r2SCAN+rVV10 predicts that C12H9EuN2O8 (space group Cc) has a magnetisation μ0M of 0.21 T.

r2SCAN+U predicts that Ac2CaO6V (space group P2_1/c) has a magnetic moment per atom of 0.00 Bohr magnetons per atom.

r2SCAN meta-GGA predicts that Mn3NRh antiperovskite has a real dielectric function ε1(633 nm) of 1.6 and an imaginary dielectric function ε2(633 nm) of 20.

r2SCAN meta-GGA predicts that AcCsO4Ti (space group P2_1/m) has a main component Vzz of the EFG tensor at Ti of -6.15 ×10²¹ V/m², an EFG asymmetry parameter η at the Ti site of 0.04, a Ti quadrupolar coupling magnitude of 36.7 MHz and a Ti NQR frequency ν_NQR (highest line) of 7.87 MHz.